When Cu substitution for Ta at the (11$\bar{2}$1) TB in WC-type TaN (Ta substitutional site, 2.1 Å off the boundary plane, 1 solute/0.66 nm²) is calculated with r2SCAN (remark: not checked against measurements), the segregation energy from a substitutional site in bulk TaN (negative if bound) is -0.88 eV.